First-principles data

Compound, Symmetry, Theory, Remark, Result
ReO3-type CaZrF6, -, PET-MAD-S 1.6 (machine-learned potential), -, average volume per atom 19.4 Å³/atom
TiTa2SiC4, P3m1, DFT (LDA), doubtful: it includes the strain energy of another functional's geometry, ΔEf -0.01 eV per atom